DFT results

## ordered Cd0.5Hg0.5O [I-42d, tetragonal]
MACE-MPA-0 (machine-learned potential) results
enthalpy of formation: -0.72 eV atom⁻¹

## IrCoZnGa [F-43m, cubic]
PBEsol+SOC results
electronic density of states near the Fermi level (within about 0.2 eV): 0.457 states/eV per atom